crystal  case  method  remark  charge state of the defect when the electrode sets the Fermi level [e]  Bader charge transfer from defect to electrode, in electrons gained by the electrode  shortest bond length of the O atom, to Hf [Å]  Bader charge of the O atom [e]
O_i defect in a TiN(001)/a-HfO2/TiN(001) capacitor stack with an added O areal density of 5.2 nm⁻²  9.4 Å from the electrode's outer plane at interface 2, in the amorphous HfO2, 8.6×10¹³ per cm²  hybrid DFT (HSE06)  one site in one model  -2  -0.64  2.12  -1.36